| Formula | Symmetry | Case | Theory | Remark | Highest phonon wavenumber at q = 0 (without LO–TO splitting) [cm-1] |
|---|---|---|---|---|---|
| β-MoB | Cmcm | (100)-plane biaxial strain: +1.2% | HSEsol | without LO-TO splitting | 679 |